## hydroxylated α-cristobalite SiO2(101) (single silanols, 4.9 OH/nm²), band of the antisymmetric deformation of CH3 bonded to Si (4 modes per cell) at the reacting site after the step O-H* + SiMe3(OEt) → O-SiMe2(OEt)* + CH4, 1.6 nm² cell
PBEsol results
remark: not checked against measurements; the product may have lower forms; rough, from few k-points
sum of the two in-plane components of the infrared intensity per cell: 9.7 km/mol

## unsupported 6-cation-layer ZrO2 (-111) slab cleaved from the monoclinic P21/c phase, bare, doped with 1 Al for Zr and 1 F for O per 44 Å² cell, dopants in the second cation layer
r²SCAN on r²SCAN+rVV10 geometries results
remark: the same calculation in r2SCAN+rVV10 missed its lab check
segregation energy relative to the film center (negative = favorable): -0.245 eV per Al